compound  space group  method  vibrationally corrected PBEsol equilibrium volume at room temperature [Å3/atom]
Ni3InN  Pm-3m  PBEsol, at 300 K with vibrations  11.29